Calculated properties

- the gas-phase reaction Si(NiPr2)(OMe)3 → Si(OMe)3 + NiPr2: a collision-limit estimate on r²SCAN-D4//PBE0-D3(BJ) (remark: not checked against measurements) log10 of an upper bound on the high-pressure rate constant in s⁻¹ (200 °C) -21.4, log10 of an upper bound on the high-pressure rate constant in s⁻¹ (300 °C) -14.1, log10 of an upper bound on the high-pressure rate constant in s⁻¹ (400 °C) -8.9